Computed values

| Crystal | Case | Method | Remark | Activation barrier (from the adsorbed state) [eV] | Transition-state energy (relative to the separated reactants) [eV] | Reverse barrier (from the adsorbed products) [eV] | Overall barrier (largest rise from any state to a later one, desorption included) [eV] |
|---|---|---|---|---|---|---|---|
| low-cristobalite SiO2(101) carrying 4.9 single silanol (≡Si–OH) sites per nm² | etch step (*O)GeF3 + H2O(g) → *OH + GeF3(OH)(g) (H2O breaking the last Ge-O back bond; once the site has reacted with 2 HF; Ge in place of the reacting Si atom; the site also has a dative bond to *OH), 1.63 nm² cell | rev-vdW-DF2//r2SCAN+rVV10 | r2SCAN+rVV10 missed its lab check on barriers | 0.98 | 0.16 | 0.82 | 0.98 |